Calculated properties

Within r2SCAN, the (100) face of Na₂TeO₃ (space group No. 14) (outermost layer O, subsurface Na₂TeO) is found to have a shift of the outer O atoms toward the vacuum, relative to the slab midplane of -0.06 Å. The (100) surface of MnGa3 (space group P42/mnm) (ending in half a plane of Ga over Mn) was studied in r2SCAN, where its shift of the outer Ga atoms toward the vacuum, relative to the slab midplane equals -0.97 Å. Within r2SCAN, the (100) face of fluorite-type PtAl₂ (space group No. 225) (outermost layer half a plane of Pt, subsurface 2 Al) is found to have a shift of the outer Pt atoms toward the vacuum, relative to the slab midplane of -0.20 Å. Within r²SCAN+rVV10, the (112̄0) face of ordered Hg₀.₂Cd₀.₈Te (space group No. 160) (outermost layer HgCd₄Te₅, subsurface HgCd₄Te₅) is found to have a shift of the outer Te atoms toward the vacuum, relative to the slab midplane of 0.24 Å, a shift of the outer Cd atoms toward the vacuum, relative to the slab midplane of -0.60 Å and a shift of the outer Hg atoms toward the vacuum, relative to the slab midplane of -0.61 Å.